According to DFT-PBE, an ultrathin sheet of ordered Sn₀.₅Ge₀.₅CrTe₃ has a conduction-band effective mass of 0.65 m0.

At the DFT-PBE level, ordered LiMg₀.₅Zn₀.₂₅Cd₀.₂₅Ag₂ in P2/m, No. 10 shows a calculated density of 6.749 g/cm³, an average nearest-neighbor distance of 2.765 Å, a lattice parameter along the a axis of 7.987 Å, a b lattice parameter of 4.580 Å, a cell parameter along the c axis of 7.997 Å and a conventional unit cell angle β of 110.0 deg.

According to HSE06@PBE, a sheet of AlOCl in Pmmn (2 layers) has an E_vac − E_CBM of 1.57 eV.

According to DFT (r2SCAN), a neutral Ti-on-Ru antisite in B2 TiRu in Pm-3m (32-atom cell) has an electronic DOS in a window of about ±0.4 eV centered on the Fermi energy of 0.442 states/eV per atom.

At the rev-vdW-DF2 level, chlorine on the sulfur site (ClS) (site 1 of 2) in ordered GaSe₀.₅S₀.₅ in R3m, No. 160 (1 in 8) (remark: doubtful: the moment doesn't fit the electron count, so bands are partly filled on this k-mesh) shows a total spin moment m_s of the cell of 0.704 Bohr magnetons and a maximum local spin moment of 0.052 Bohr magnetons.

According to PBE+D3(BJ), the (112̄0) facet of ordered Ga₀.₂Al₀.₈Sb in R3m, No. 160 (6.5 Å film) has a valence band maximum below the vacuum level of 4.86 eV.

At the PBE0@PBE level, the (110) facet of ordered chalcopyrite ZnSnP₂ (6.0 Å film) shows a computed minimum direct band gap of 1.647 eV. As measured, bulk ZnSnP2 (chalcopyrite, I-42d) has a band gap of 1.45 eV.

At the DFT (r2SCAN) level, a neutral vacant gallium site (VGa) (next to 1 N) in Ga₂Al₂N₃Sb in Pm, No. 6 (32-atom cell, from the pure elements) shows an E_form of 0.79 eV.